The reaction HF(g) → HF(surface, split or whole) on dimer-reconstructed Ge(100)-(2×1) surface, each dimer atom capped by one H, after uptake of 2.3 HF nm⁻² (lateral cell area of 1.28 nm²) was studied in rev-vdW-DF2//r2SCAN+rVV10 (remark: r2SCAN+rVV10 missed its lab check on metals; a rebuilt layer, which a real surface needn't reach), where its integral reaction energy at this coverage, averaged from zero coverage equals -0.41 eV and its mean energy change of the reaction on going from 1.6 nm⁻² to this coverage equals -0.35 eV. Within r2SCAN+rVV10, the reaction 1/2 N2(g) → N(surface) on initially bare Rh(111), after adsorbing 8.0 N per nm² (0.75 nm² cell) (remark: this method missed its lab check; r2SCAN+rVV10's magnetism here may be an artefact) is found to have an integral reaction energy at this coverage, averaged from zero coverage of -0.10 eV and a mean energy change of the reaction on going from 5.4 nm⁻² to this coverage of 0.60 eV. Within rev-vdW-DF2//r2SCAN+rVV10, the reaction S(g) → S(surface) on initially unpassivated ruthenium (10-10) surface with sulfur adsorbed to an areal density of 13.1 atoms/nm² (lateral cell area of 0.92 nm²) (remark: r2SCAN+rVV10 missed its lab check; a rebuilt layer, which a real surface needn't reach; r2SCAN+rVV10's magnetism here may be an artefact) is found to have an integral reaction energy at this coverage, averaged from zero coverage of -4.86 eV. The reaction S(g) → S(surface) on silicon (100) surface, initially bare with p(2×2) buckled dimers, with 1.7 × 10¹⁴ S atoms/cm² adsorbed (lateral cell area of 1.18 nm²) was studied in RPBE//r2SCAN+rVV10 (remark: r2SCAN+rVV10 missed its lab check on metals), where its integral reaction energy at this coverage, averaged from zero coverage equals -4.38 eV. Within HSE06//r2SCAN+rVV10, the reaction O(surface) + Cl2(g) → 2 Cl(surface) + 1/2 O2(g) on initially bare monoclinic WO3(001), after replacing 3.7 O per nm² by 2 Cl each (1.08 nm² cell) (remark: not checked against measurements) is found to have an integral reaction energy at this coverage, averaged from zero coverage of 0.45 eV. The reaction O(surface) + 2 HBr(g) → 2 Br(surface) + H2O(g) on initially bare rutile-phase GeO2(110) with O replaced by Br (2 Br per O) at an areal density of 5.6 O nm⁻² (lateral cell area of 1.07 nm²) was studied in RPBE//r2SCAN+rVV10 (remark: not checked against measurements; a rebuilt layer, which a real surface needn't reach; sensitive to the slab's thickness), where its integral reaction energy at this coverage, averaged from zero coverage equals -1.05 eV and its mean energy change of the reaction on going from 3.7 nm⁻² to this coverage equals -2.85 eV. Within r2SCAN+rVV10, the reaction 1/2 Cl2(g) → Cl(surface) on (11-20) face of 4H-SiC, initially bare, after uptake of 11.2 Cl per square nanometre (lateral cell area of 1.07 nm²) (remark: this method missed its lab check on metals; a rebuilt layer, which a real surface needn't reach) is found to have an integral reaction energy at this coverage, averaged from zero coverage of -2.03 eV and a mean energy change of the reaction on going from 7.5 nm⁻² to this coverage of -1.24 eV. The reaction Cl(g) → Cl(surface) on initially bare Pd(100), after adsorbing 3.3 Cl per nm² (1.21 nm² cell) was studied in r2SCAN+rVV10 (remark: this method missed its lab check; its electronic state is in doubt; r2SCAN+rVV10's magnetism here may be an artefact), where its integral reaction energy at this coverage, averaged from zero coverage equals -3.71 eV. Within r2SCAN+rVV10, the reaction HBr(g) → Br(surface) + 1/2 H2(g) on initially unpassivated silver (111) surface with bromine adsorbed to an areal density of 6.9 atoms/nm² (lateral cell area of 0.86 nm²) (remark: this method missed its lab check; a rebuilt layer, which a real surface needn't reach) is found to have an integral reaction energy at this coverage, averaged from zero coverage of -1.16 eV. The reaction H(g) → H(surface) on initially unpassivated gold (100) surface with hydrogen adsorbed to an areal density of 8.9 atoms/nm² (lateral cell area of 1.34 nm²) was studied in RPBE//r2SCAN+rVV10 (remark: r2SCAN+rVV10 missed its lab check), where its integral reaction energy at this coverage, averaged from zero coverage equals -2.02 eV. The reaction O(surface) + Cl2(g) → 2 Cl(surface) + 1/2 O2(g) on initially bare Cu2O(111), after replacing 2.4 O per nm² by 2 Cl each (lateral cell area of 1.24 nm²) was studied in HSE06//r2SCAN+rVV10 (remark: not checked against measurements; a rebuilt layer, which a real surface needn't reach; its electronic state is in doubt), where its integral reaction energy at this coverage, averaged from zero coverage equals -1.64 eV. The reaction 1/2 H2(g) → H(surface) on initially bare rutile SnO2(110), after adsorbing 14.0 H per nm² (1.29 nm² cell) was studied in HSE06//r2SCAN+rVV10 (remark: not checked against measurements; a rebuilt layer, which a real surface needn't reach; electrons probably enter the slab's conduction band, so it's sensitive to the cell and method; sensitive to the slab's thickness), where its integral reaction energy at this coverage, averaged from zero coverage equals -0.50 eV and its mean energy change of the reaction on going from 9.3 nm⁻² to this coverage equals -0.20 eV. The reaction OH(surface) + HBr(g) → Br(surface) + H2O(g) on partially Br-exchanged GaN(10-10) (2.0 OH per nm² replaced by Br), originally with one OH on each top Ga and one H on each top N (lateral cell area of 0.99 nm²) was studied in RPBE//r2SCAN+rVV10 (remark: not checked against measurements), where its integral reaction energy at this coverage, averaged from zero coverage equals -0.50 eV and its mean energy change of the reaction on going from 1.0 nm⁻² to this coverage equals -0.46 eV. Within r2SCAN+rVV10, the reaction O(surface) + 2 HCl(g) → 2 Cl(surface) + H2O(g) on bare hexagonal La2O3(0001) after exchange of 7.5 O/nm², each for 2 Cl (lateral cell area of 1.20 nm²) (remark: not checked against measurements; a rebuilt layer, which a real surface needn't reach) is found to have an integral reaction energy at this coverage, averaged from zero coverage of -2.82 eV and a mean energy change of the reaction on going from 5.8 nm⁻² to this coverage of -2.51 eV. The reaction O(surface) + H2S(g) → S(surface) + H2O(g) on initially bare tetragonal SrTiO3(001), SrO-ended, after replacing 2.5 O per nm² by S (lateral cell area of 1.21 nm²) was studied in RPBE//r2SCAN+rVV10 (remark: not checked against measurements), where its integral reaction energy at this coverage, averaged from zero coverage equals -1.03 eV and its mean energy change of the reaction on going from 0.8 nm⁻² to this coverage equals -0.91 eV. The reaction HF(g) → HF(surface, split or whole) on amorphous Si2N2O with 1.7 NH2, 3.4 OH and 3.4 NH per nm², after adsorbing 6.8 HF per nm² (lateral cell area of 1.18 nm²) was studied in r2SCAN+rVV10 (remark: not checked against measurements; a rebuilt layer, which a real surface needn't reach; its edge-sharing tetrahedra may be unusually reactive; one patch of a glass that a learned potential made; the starting surface has a lower form), where its mean energy change of the reaction on going from 5.1 nm⁻² to this coverage equals -1.39 eV. The reaction H(surface) + 1/2 Cl2(g) → Cl(surface) + 1/2 H2(g) on diamond(100)-(2×1), with one H on each dimer atom, after replacing 4.0 H per nm² by Cl (lateral cell area of 1.01 nm²) was studied in HSE06//r2SCAN+rVV10 (remark: r2SCAN+rVV10 missed its lab check on metals), where its integral reaction energy at this coverage, averaged from zero coverage equals -0.08 eV. The reaction HBr(g) → HBr(surface, split or whole) on HBr/TiO2(110) (rutile, 7.8 molecules nm⁻² adsorbed on the clean surface) (lateral cell area of 1.15 nm²) was studied in RPBE//r2SCAN+rVV10 (remark: not checked against measurements; a rebuilt layer, which a real surface needn't reach; sensitive to the slab's thickness), where its integral reaction energy at this coverage, averaged from zero coverage equals -0.07 eV and its mean energy change of the reaction on going from 5.2 nm⁻² to this coverage equals 0.15 eV. The reaction 1/2 O2(g) → O(surface) on (010)-oriented NiSi (Pnma axes, b shortest) with 10.6 oxygen atoms per square nanometer adsorbed on its previously bare surface (lateral cell area of 1.13 nm²) was studied in RPBE//r2SCAN+rVV10 (remark: not checked against measurements; a rebuilt layer, which a real surface needn't reach; the starting surface has a lower form), where its integral reaction energy at this coverage, averaged from zero coverage equals -3.46 eV and its mean energy change of the reaction on going from 7.1 nm⁻² to this coverage equals -3.73 eV. The reaction H2O(g) → O(surface) + H2(g) on O-covered GaAs(110) at a coverage of 17.7 O atoms/nm², starting from the clean surface (lateral cell area of 1.35 nm²) was studied in (RPA+rSE)@PBEsol//r2SCAN+rVV10 (remark: r2SCAN+rVV10 missed its lab check on metals; a rebuilt layer, which a real surface needn't reach), where its integral reaction energy at this coverage, averaged from zero coverage equals -0.32 eV. The reaction 1/2 Br2(g) → Br(surface) on rearranged form of bare C54-TiSi2(001), after adsorbing 15.3 Br per nm² (lateral cell area of 1.57 nm²) was studied in r2SCAN+rVV10 (remark: not checked against measurements; a lower structure may exist; a rebuilt layer, which a real surface needn't reach; r2SCAN+rVV10's magnetism here may be an artefact), where its integral reaction energy at this coverage, averaged from zero coverage equals -1.62 eV and its mean energy change of the reaction on going from 11.5 nm⁻² to this coverage equals -0.95 eV. Within rev-vdW-DF2//r2SCAN+rVV10, the reaction HF(g) → F(surface) + 1/2 H2(g) on initially bare ZrN(100), after adsorbing 9.5 F per nm² (0.84 nm² cell) (remark: not checked against measurements; a rebuilt layer, which a real surface needn't reach) is found to have an integral reaction energy at this coverage, averaged from zero coverage of -1.89 eV. Within r2SCAN+rVV10, the reaction OH(surface) + 1/2 Cl2(g) → Cl(surface) + 1/2 O2(g) + 1/2 H2(g) on rearranged configuration of the OH-covered amorphous Al2O3 surface after exchange of 3.6 OH groups per nm² for Cl (lateral cell area of 1.11 nm²) (remark: not checked against measurements; a rebuilt layer, which a real surface needn't reach; one patch of a glass that a learned potential made) is found to have an integral reaction energy at this coverage, averaged from zero coverage of 1.38 eV. The reaction 1/2 F2(g) → F(surface) on initially unpassivated copper (100) surface with fluorine adsorbed to an areal density of 3.9 atoms/nm² (lateral cell area of 1.01 nm²) was studied in rev-vdW-DF2//r2SCAN+rVV10 (remark: r2SCAN+rVV10 missed its lab check), where its integral reaction energy at this coverage, averaged from zero coverage equals -2.96 eV and its mean energy change of the reaction on going from 1.0 nm⁻² to this coverage equals -2.95 eV.